First-principles data

C9H12N2O4 [Cc] by r²SCAN+rVV10 => average Bader volume per C atom 8.3 Å3, average Bader volume per H atom 5.3 Å3, average Bader volume per O atom 17.3 Å3, average Bader volume per N atom 14.7 Å3
RbBa₂TeO₆ [#14] by r²SCAN => average Bader volume per Rb atom 23.0 Å3, average Bader volume per Ba atom 25.3 Å3, average Bader volume per Te atom 8.4 Å3, average Bader volume per O atom 16.0 Å3